Simulation summary

Sn-doped Al48N48 was studied in HSE (32% exact exchange), where its formation energy relative to the unstrained binary compounds equals 0 meV per cation. Ge-doped Al12Ga36N48 was studied in HSE (32% exact exchange), where its formation energy relative to the unstrained binary compounds equals 6 meV per cation.